Computed values

optB88-vdW run on BaSrLaRuO6 in R3 (remark: doubtful: the gap is so narrow that the bands may be inverted) finished: CBM effective mass = 0.83 m_e
PBE+D4 run on SiO2 (silicon(IV) oxide) in Pna21, (1 0 0) face, d_slab = 10.2 Å finished: E_vac − E_CBM = 4.30 eV [experiment: SiO2 (amorphous): electron affinity = 0.9 eV (298 K)]
WC run on Y4TaSbNb2O16 in C2 (remark: doubtful: it includes the strain energy of another functional's geometry) finished: E_form = -3.06 eV per atom
HSE06@PBE run on Cs5RbO6 in Imm2 finished: calculated Eg = 3.41 eV
PET-OMAD-S (machine-learned potential) run on LiNbO3-type zinc metagermanate (11-20), d_slab = 5.0 Å finished: surface formation energy = 1.08 J m⁻²
PBE0@PBE run on brucite MgH2O2, 2D slab, 3-layer slab finished: calculated Eg = 5.68 eV
DFT (PBEsol) run on SrMgSe2 in R-3m, neutral Mg vacancy, under -1.5% of biaxial strain in the (0001) plane ({111} on the underlying cubic axes), 28-atom cell finished: average nearest-neighbor outward relaxation at the defect site = 0.133 Å, maximum host-atom displacement Δr_max = 0.150 Å
MACE-MPA-0 (machine-learned potential) run on Sr2Ag2AsPb in P-6m2, (11-20) surface, 7.1 Å film finished: surface formation energy = 0.61 J m⁻²